Simulation summary

Formula & Symmetry & System & Theory & Remark & Result & observed \\
\hline
ZrGeSeTe$_{3}$ & Cmc2$_{1}$ & nanosheet, 2-layer & r2SCAN+D3(BJ) & - & average electron effective mass 0.49 mₑ & - \\
InAs & P42/mnm & (001) surface, 10.8 Å film & PBEsol+D3(BJ) & - & ionisation energy 4.8 eV & InAs (F-43m): ionisation energy 5.42 eV \\
In$_{2}$BiSe$_{3}$S & C2/m & - & PBEsol & - & computed band gap 0.0 eV & - \\
MgSc$_{3}$Ru$_{2}$ & P4/mmm & point defect Ni$_{\mathrm{Ru}}$, on 1 of 8 sublattice sites & HSE06 & - & electronic density of states near the Fermi level (within about 0.4 eV) 0.434 states/eV per atom & - \\
MgZn2-type ScTc$_{2}$(10$\bar{1}$0) surface & - & 9.0 Å slab & r²SCAN & - & surface energy γ 2.3 J m-2 & - \\
sudovikovite (PtSe$_{2}$) & - & point defect Be$_{\mathrm{Pt}}$, on 1 of 9 sublattice sites & r²SCAN & doubtful: it includes the strain energy of another functional's geometry & energy of substitution 0.9 eV & - \\
Ba$_{2}$CdB$_{2}$O$_{6}$ & - & thin (100)-oriented layer, thickness: approx. 8 Å & LDA & - & EA 1.9 eV & - \\
CoSb2-type IrN$_{2}$ & - & point defect Hf$_{\mathrm{Ir}}$, on 1 of 16 sublattice sites & HSE06 & - & computed largest gap near E$_{F}$ 0.690 eV; computed electronic gap between occupied and empty levels 0.000 eV & - \\
Ta$_{4}$Nb$_{3}$ & P6/mmm & - & r2SCAN+SOC & - & volume per atom 18 Å^3/atom & - \\
ScPt$_{7}$ & Fm$\bar{3}$m & point defect Pd$_{\mathrm{Pt}}$ (next to 10 Pt and 2 Sc), on 1 of 28 sublattice sites & PBEsol & - & electronic density of states near the Fermi level (within about 0.4 eV) 0.939 states/eV per atom & - \\
La2Pd4Ga3Si & C222 & neutral Ga vacancy (5-fold site), 30-atom cell, from the pure elements & PBEsol & - & formation enthalpy 2.0 eV & - \\
MgAg$_{2}$SiTe$_{4}$ & I$\bar{4}$2m & - & DD-RSH-CAM & - & computed band gap 1.4 eV & - \\
Sn$_{3}$Ge$_{9}$Si$_{2}$ & P1 & point defect Va$_{\mathrm{Ge}}^{0}$ (site 2 of 9), calculated in a cell of 28 atoms & r²SCAN & - & average nearest-neighbor outward relaxation at the defect site -0.439 angstrom; max. displacement of host atoms 1.478 angstrom & - \\
CsVSe$_{2}$(001) surface & C2/c & 5.3 Å slab & PBEsol & - & net magnetization 0.5 μB per atom & - \\
ordered Sn$_{0.1875}$Si$_{0.8125}$ & Cm & point defect As$_{\mathrm{Si}}$ (site 5 of 13), on 1 of 26 sublattice sites & r²SCAN & doubtful & energy of substitution 0.5 eV & - \\
In$_{3}$Al$_{2}$AsSb$_{4}$ & Imm2 & point defect Va$_{\mathrm{Al}}^{0}$ (next to 2 As and 2 Sb), 30-atom cell, μ$_{i}$ = μ$_{i}$(pure element) & PET-OMat-S (machine-learned potential) & - & formation enthalpy 2.6 eV & - \\